With PET-OMAD-S (machine-learned potential), we obtain for BiS2Sb3Te4 in Cm a lowest zone-center optical phonon frequency (negative if imaginary) of 39.29 1/cm.
Calculations on Ag2NiSn in P4/nmm with GGA-PBEsol yield a lowest zone-center optical phonon frequency (negative if imaginary) of 66.41 1/cm.